Simulation summary

## ordered Sn$_{0.4}$Ge$_{0.6}$Te (010) surface [Cm], 4.3-Å-thick slab
r2SCAN results
VBM depth below vacuum: 4.5 eV

## K2TlBr3 [Immm], (001) surface, 7.0 Å film
PBEsol results
VBM depth below vacuum: 4.7 eV

## In2B2PAs3 [Cm], (010) surface, 7.5 Å film
r²SCAN+D3(BJ)-ATM results
VBM depth below vacuum: 4.5 eV

## Pb5STe4 [C2/m], (010) surface, 9.0 Å film
HSEsol+SOC results
VBM depth below vacuum: 4.9 eV

## B$_3$NPAs (010) surface [Cm], 7.4-Å-thick slab
SG4 results
VBM depth below vacuum: 5.4 eV

## KNaEuNbO$_5$ (100) surface [P4/nmm], 5.6-Å-thick slab
HSE06 results
VBM depth below vacuum: 6.1 eV

## K$_3$LaBr$_6$ (11-20) surface [R-3], 8.2-Å-thick slab
r2SCAN results
VBM depth below vacuum: 6.4 eV

## WMo4Se10 [Cm], sheet, 2 layers
rVV10 results
remark: doubtful
VBM depth below vacuum: 5.2 eV

## PH$_4$Br (phosphonium bromide) [P4/nmm], sheet, 3 monolayers
rev-vdW-DF2 results
VBM depth below vacuum: 7.2 eV

## RhPCl$_2$, tellurium on the phosphorus site (TeP) in a sheet, 1-in-9 replacement
PBEsol results
remark: doubtful: the cell isn't fully relaxed
VBM depth below vacuum: 5.5 eV

## CsYSnCl$_6$ (11-20) surface [P312], 3.6-Å-thick slab
LDA results
VBM depth below vacuum: 6.7 eV

## (100)-oriented Rb2NaLaF6 surface [I4/m], 6.3 Å thin film
HSE06 results
VBM depth below vacuum: 8.5 eV